| formula | symmetry | case | theory | remark | surface energy per unit area [J/m2] |
|---|---|---|---|---|---|
| trigonal MoMnGaC | P-3m1 | (11-20)-oriented surface, 5.9 Å film | r²SCAN+rVV10 | doubtful: it includes the strain energy of another functional's geometry | 2.41 |
| orthorhombic Ag2SiS3 | Cmc21 | (100)-oriented surface, 17.1 Å film | LAK | doubtful: it includes the strain energy of another functional's geometry | 0.24 |
| hexagonal Nb4CuGaC2 | P-6m2 | (11-20)-oriented surface, 4.7 Å film | HSE12s | doubtful: it includes the strain energy of another functional's geometry | 2.60 |
| orthorhombic MgScGa | Pnma | (100)-oriented surface, 13.0 Å film | TM | doubtful: it includes the strain energy of another functional's geometry | 1.54 |
| ScRhGe | Pnma | (010) surface, 6.2 Å film | HSE06 | doubtful: it includes the strain energy of another functional's geometry | 1.83 |
| hexagonal Ta4SnC2As | P-6m2 | (11-20)-oriented surface, 4.9 Å film | PET-MAD-S 1.6 (machine-learned potential) | - | 2.34 |
| orthorhombic NbPt | Pmma | (100)-oriented surface, 9.2 Å film | GAM | doubtful: it includes the strain energy of another functional's geometry | 2.27 |
| tetragonal Be3ZnO4 | I-42m | (100)-oriented surface, 4.0 Å film | HSE06 | - | 2.92 |
| cubic BaIr2 | P4332 | (001)-oriented surface, 8.4 Å film | r2SCAN | - | 1.38 |
| monoclinic Sr5AgO6 | C2/m | (010)-oriented surface, 15.8 Å film | r2SCAN | - | 1.10 |
| tetragonal LaRuNiGa2 | P4/nmm | (100)-oriented surface, 8.7 Å film | MACE-MPA-0 (machine-learned potential) | - | 1.21 |
| CuZnGaSe3 | Cm | (010) surface, 4.0 Å film | r2SCAN | - | 0.33 |
| orthorhombic SrMgSn | Pnma | (001)-oriented surface, 13.1 Å film | r2SCAN | - | 0.74 |
| tetragonal U2N2Te | I4/mmm | (101)-oriented surface, 3.7 Å film | HSEsol | doubtful: it includes the strain energy of another functional's geometry | 1.03 |
| cubic ReSeTe | F-43m | (001)-oriented surface, 15.3 Å film | r²SCAN+rVV10 | - | 0.77 |
| trigonal Zr3VIn2C2 | P3m1 | (11-20)-oriented surface, 6.5 Å film | r²SCAN+D3(BJ)-ATM | doubtful: it includes the strain energy of another functional's geometry | 2.12 |